{"compound": "orthorhombic lanthanum gold selenide LaAuSe2", "space_group": "Pbcm", "method": "HSE06", "calculated band gap [eV]": 1.83}
{"compound": "triclinic C10H2Cl4F3NO2", "space_group": "P-1", "method": "HSE06", "calculated band gap [eV]": 3.61}
{"compound": "orthorhombic rubidium gadolinium mercury sulfide RbGdHgS3", "space_group": "Cmcm", "method": "r²SCAN+rVV10", "calculated band gap [eV]": 2.29}
{"compound": "tetragonal RbGeF5", "space_group": "P4/mmm", "method": "HSE06", "calculated band gap [eV]": 7.69}
{"compound": "tetragonal Pd-Zn-In compound Pd3ZnIn2", "space_group": "P4/mmm", "method": "r2SCAN", "calculated band gap [eV]": 0.00}
{"compound": "tetragonal sodium copper oxide Na5CuO4", "space_group": "P4/nmm", "method": "HSE06", "calculated band gap [eV]": 2.08}
{"compound": "triclinic strontium chromium plutonium oxide Sr2CrPuO6", "space_group": "P-1", "method": "HSE06", "calculated band gap [eV]": 2.52}
{"compound": "tetragonal LiRaPo2", "space_group": "P4/nmm", "method": "HSE06", "calculated band gap [eV]": 0.00}
{"compound": "trigonal strontium niobium vanadium oxide Sr3Nb2VO9", "space_group": "P-3m1", "method": "HSE06", "calculated band gap [eV]": 1.05}
{"compound": "orthorhombic Sc-Mn-Ga compound Sc3Mn2Ga6", "space_group": "Pnma", "method": "r2SCAN", "calculated band gap [eV]": 0.00}
{"compound": "triclinic C10H12ClNO", "space_group": "P-1", "method": "HSE06", "calculated band gap [eV]": 4.41}
{"compound": "monoclinic Ba2CuMgV2F14", "space_group": "C2/c", "method": "HSE06", "calculated band gap [eV]": 3.19}
{"compound": "orthorhombic gadolinium cobalt phosphide GdCo3P2", "space_group": "Pmmn", "method": "r2SCAN", "calculated band gap [eV]": 0.00}
{"compound": "C17H14S", "space_group": "P-1", "method": "HSE06", "calculated band gap [eV]": 4.00}
{"compound": "rhombohedral potassium magnesium cadmium arsenide KMg2Cd2As3", "space_group": "R-3m", "method": "HSE06", "calculated band gap [eV]": 0.88}
{"compound": "orthorhombic rubidium peroxide", "space_group": "Cmce", "method": "HSE06", "calculated band gap [eV]": 3.65}
{"compound": "cubic lithium scandium iridium antimonide LiScIrSb", "space_group": "F-43m", "method": "r2SCAN", "calculated band gap [eV]": 1.11}
{"compound": "trigonal sodium lithium niobium chloride NaLiNbCl6", "space_group": "P-31c", "method": "r²SCAN+rVV10", "calculated band gap [eV]": 0.32}
{"compound": "cubic Cs3(NH3)4H3", "space_group": "I-43d", "method": "HSE06", "calculated band gap [eV]": 5.23}
{"compound": "monoclinic C5H6AgNO3", "space_group": "P2_1", "method": "HSE06", "calculated band gap [eV]": 4.87}
{"compound": "Ba2IrNSe", "space_group": "P4/mmm", "method": "r²SCAN+rVV10", "calculated band gap [eV]": 0.00}
{"compound": "orthorhombic lead erbium copper selenide PbErCuSe3", "space_group": "Pnma", "method": "r2SCAN", "remark": "4f levels left out", "calculated band gap [eV]": 1.45}
{"compound": "triclinic bismuth cobalt oxide Bi11Co2O20", "space_group": "P1", "method": "HSE06", "calculated band gap [eV]": 2.23}
{"compound": "tetragonal Ca-Au-Ga compound CaAu4Ga4", "space_group": "P4_2/nmc", "method": "r2SCAN", "calculated band gap [eV]": 0.00}
{"compound": "monoclinic Cs2TlSbBr6", "space_group": "P2_1/c", "method": "HSE06", "calculated band gap [eV]": 1.96}
{"compound": "rhombohedral Ba-Pt-Zn-Ga compound BaPtZnGa", "space_group": "R3m", "method": "r2SCAN", "calculated band gap [eV]": 0.00}
{"compound": "cubic cesium rubidium bismuth fluoride Cs2RbBiF6", "space_group": "Fm-3m", "method": "HSE06", "calculated band gap [eV]": 6.10}
{"compound": "orthorhombic La3AsTe2", "space_group": "Immm", "method": "HSE06", "calculated band gap [eV]": 0.00}
{"compound": "La2Fe3Si5", "space_group": "Ibam", "method": "r2SCAN", "calculated band gap [eV]": 0.00}
{"compound": "orthorhombic silver chromium oxide Ag3Cr2O8", "space_group": "Cmce", "method": "r2SCAN", "calculated band gap [eV]": 0.00}
{"compound": "rhombohedral Ca-Pd-Au compound Ca3PdAu8", "space_group": "R3m", "method": "HSE06", "calculated band gap [eV]": 0.00}
{"compound": "monoclinic rubidium manganese zirconium selenide Rb2MnZr2Se6", "space_group": "C2/m", "method": "HSE06", "calculated band gap [eV]": 1.80}